r2SCAN meta-GGA run on (11-20) CuPt-ordered AlInP2 surface, 6.1 Å film (remark: doubtful: it includes the strain energy of another functional's geometry) finished: surface energy = 0.88 J/m²
r2SCAN+SOC run on Al3Th [P63/mmc, #194], neutral Th-on-Al antisite, 24-atom cell finished: density of states within about 0.4 eV of the Fermi level = 0.510 states/eV per atom
PBEsol0 run on pyrochlore Y2Ge2O7 finished: calculated widest gap near the Fermi level = 5.426 eV, calculated gap between filled and empty levels = 5.426 eV
vdW-DF-cx run on (110) Si3Ge2C3 surface [Fmm2, #42], 11.9 Å film (remark: doubtful: it includes the strain energy of another functional's geometry) finished: surface energy = 1.88 J/m²
optB88-vdW run on In2SeS [P63mc], sheet, 1 layer (remark: doubtful) finished: ionization potential = 6.52 eV
DFT-LDA run on Sn2Si4C5Ge [Pm, #6], neutral Sn vacancy (site 2 of 2), 24-atom cell, from the pure elements (remark: doubtful: it includes the strain energy of another functional's geometry) finished: defect formation energy = 4.12 eV
DFT (PBEsol) run on spinel Al2CdS4 [Fd-3m, #227], As dopant on a S site, 6.25% As finished: lattice constant a = 10.29 Å, mean distance from the doped site to its 4 nearest neighbours = 2.526 Å, change in volume per atom = 1.212 %
DFT (PBEsol) run on (010) NbVO4 surface [P21/c, #14], 4.7 Å film finished: surface energy = 1.02 J/m²